Task: estimate the RPBE on r²SCAN geometries result for Rh in solid solution in MoP (molybdenum phosphide) [P6̄m2] (element-rich limits at μi = μi(pure element) or where a vacancy formation energy reaches zero, other compounds neglected) (remark: the same calculation in r2SCAN missed its lab check; this route is in doubt).
Answer: Q (V_P mechanism, equilibrium, Mo-rich, from the most stable site) 3.94 eV and P-rich equilibrium activation enthalpy of diffusion via V_P, with its most stable site as the zero of energy 7.71 eV